Computed values

low-density amorphous structure of InGaZnO4 at 5.53 grams per cubic centimetre, O atom (bonded to 1 Ga and 2 Zn; 2.95 Å from the defect) at interstitial H (charge -1; as H on metal; nearest metals Zn at 1.6 Å, Zn at 1.7 Å, Zn at 2.9 Å, Zn at 3.1 Å and In at 3.3 Å) by HSE06 on r2SCAN geometries (remark: such values missed their lab check; a learned potential made the glass; usually not the lowest form at this charge) => ¹⁷O NMR quadrupolar coupling parameter C_Q 6.02 MHz